When the In2AlAs3 (100) surface (space group C2, No. 5) (d_slab = 6.3 Å) is calculated with r2SCAN+D3(BJ), the computed smallest direct gap is 0.646 eV.
When MgHgZnTe3 (space group Cm, No. 8) is calculated with PBEsol (remark: without LO-TO splitting), the top optical phonon is 253 cm-1.
We ran HSE06 on a neutral helium interstitial defect in Ag3SeF2 (space group Immm, No. 71) (30-atom supercell) and found that its density of states within about 0.4 eV of the Fermi level is 0.164 states/eV per atom.
When Ti substituting for Hf in CaHfCu4Al2 (space group P-6m2) (1 in 4) is calculated with PET-OMat-S (machine-learned potential), the substitution energy is 0.27 eV.
When Co substituting for Ti (site 2 of 3) in Ti2S3 (space group R-3) (1 in 12) is calculated with r2SCAN, the density of states within about 0.4 eV of the Fermi level is 0.524 states/eV per atom, the spin polarisation near the Fermi level is -6.52 % and the largest spin moment on one atom is 1.916 μB.
We ran HSE06 on Ga2GeTe (space group I-42d, No. 122) and found that its hole mass (harmonic mean over directions) is 0.117 m_e.
When GeAs2 (space group Pbam, No. 55) is calculated with r2SCAN+D3(BJ)-ATM, the mean electron mass is 0.18 m_e.
When neutral silver on the copper site (site 1 of 2) in AgCu4F8 (space group C2/m, No. 12) (vs. pure elements, 26 atoms/cell) is calculated with SevenNet-0 (machine-learned potential), the defect formation energy is 0.59 eV.
We ran MACE-MPA-0 (machine-learned potential) on the Ti4CrPd3 (110) surface (space group P4/mmm, No. 123) (d_slab = 10.3 Å) and found that its surface energy is 1.72 J/m2.
When ordered Hf0.5Zr0.5O2 (space group Pc, No. 7) is calculated with MACE-MPA-0 (machine-learned potential), the volume is 11.5 Å³/atom.
When Sc4P3S (space group Cmmm, No. 65) is calculated with r2SCAN, the volume is 18.5 Å³/atom.
We ran HISS on the WPt3Ni (110) surface (space group C2/c, No. 15) (d_slab = 8.4 Å) (remark: doubtful: it includes the strain energy of another functional's geometry) and found that its surface energy is 2.46 J/m2.